With r2SCAN+rVV10, we obtain for ZrO2 in the antipolar orthorhombic phase, space group Pbca (No. 61) (in-plane cell vectors of the polar phase's (101) plane scaled by +1% biaxial strain, own orientation of lowest energy) an ECN of Zr of 6.8, a mean bond length around Zr of 2.158 Å, an ECN of O of 3.4 and a mean bond length around O of 2.156 Å. Calculations on a (111)-oriented CaTiO3/CaZrO3 perovskite superlattice (1/1 cation-plane stacking, zero stress, P21/c symmetry) with r2SCAN+rVV10 (remark: not checked against measurements) yield an ECoN(Zr) of 6, a maximum Zr displacement from the ideal position of 0.00 Å, a mean bond distance around Ti of 1.966 Å, a minimum Ti bond distance d_min of 1.962 Å, an ECoN(Ti) of 6 and a maximum Ti displacement from the ideal position of 0.00 Å. With r2SCAN+rVV10, we obtain for polar orthorhombic ZrO2 (Pca2₁) with N on 3.12% of anion sites, charge-compensated by vacancies on 1.56% of O sites (lattice-matched to the (111) plane of the polar phase at +2% biaxial strain, in its own lowest-energy orientation, Zr32O61N2 supercell) an ECN of Zr of 6.5, a mean bond length around Zr of 2.155 Å, an ECN of O of 3.3, a mean bond length around O of 2.155 Å, an ECN of N of 3.7 and a mean bond length around N of 2.151 Å.